Simulation summary

[HISS+SOC] Nb2S5Se3W2 (P1, #1), substitutional Cl impurity at the Se site (ClSe) (site 1 of 3), 1 in every 6 substituted: mean density of states in a window of roughly ±0.4 eV centred on E_F = 0.254 states/eV per atom
[BEEF-vdW] La3Zn8In3 (C2/m), Pb substituting for In (8-fold site), 1 in 6 (remark: doubtful: it includes the strain energy of another functional's geometry): energy of substitution = 0.3 eV
[optPBE-vdW] MgSeTe2Zn2 (P3m1, #156), neutral Zn interstitial (Zn(i)), supercell size: 24 atoms: calculated HOMO-LUMO energy gap ΔE_HL = 0.175 eV
[r²SCAN+SOC] CN5Nb6 (P-6m2, #187), substitutional Bi impurity at the Nb site (BiNb) (site 1 of 3), 1 in every 24 substituted: mean density of states in a window of roughly ±0.4 eV centred on E_F = 0.274 states/eV per atom
[PET-OMAD-S (machine-learned potential)] Ba3LiZn2Cd3Ga6 (C2): G_VRH = 21.36 GPa, polycrystalline Young's modulus (Hill) = 54.71 GPa, highest Γ-point phonon frequency of the simulation cell = 322.5 cm^-1, ΔE_mix vs. Imm2 BaZnCdGa2 and Imm2 BaLiCdGa2 = -0.747 meV atom⁻¹, Poisson's ratio (Voigt–Reuss–Hill average) = 0.281, longitudinal acoustic velocity (polycrystalline average) = 3.342 km/s
[TASK] Al2In2N3P (Pm, #6), neutral N vacancy (VN) (site 1 of 3), supercell size: 32 atoms: mean density of states in a window of roughly ±0.4 eV centred on E_F = 0.101 states/eV per atom
[PBEsol] N5Sc4Ti (I4/mmm, #139): c33 = 465.9 GPa, c44 = 177.1 GPa, Poisson's ratio (Voigt–Reuss–Hill average) = 0.192, longitudinal acoustic velocity (polycrystalline average) = 10.00 km/s, transverse acoustic velocity v_T in polycrystalline form = 6.176 km/s, Debye temperature from elastic wave velocities = 920.1 K
[HSE12s] hexagonal FeGe (P6/mmm), (10-11) surface, 4.8 Å film (remark: doubtful: it includes the strain energy of another functional's geometry): specific surface energy = 1.3 J/m2
[r2SCAN] ordered Cd0.5Zn0.5S (Pmm2, #25), neutral Zn vacancy (VZn) (site 1 of 2), supercell size: 24 atoms (remark: doubtful: the moment doesn't fit the electron count, so bands are partly filled on this k-mesh): net spin magnetic moment per cell = 1.557 μ_B, maximum site-projected spin moment = 0.261 μ_B
[r2SCAN] La4Ni3O8 (Fmmm), Al substituting for Ni (site 1 of 2), 1 in 6: mean density of states in a window of roughly ±0.4 eV centred on E_F = 0.087 states/eV per atom, spin polarisation near the Fermi level = 36.79 %, net spin magnetic moment per cell = 4.72 μ_B, maximum site-projected spin moment = 1.016 μ_B
[PBEsol] Fe2MnNZn (P4/mmm, #123): unit-cell parameter a = 3.709 angstrom, cell parameter along the c axis = 3.701 angstrom
[PET-OMat-S (machine-learned potential)] AgCl6KOs (P312, #149), substitutional Se impurity at the Cl site (SeCl), 1 in every 18 substituted: energy of substitution = 1.4 eV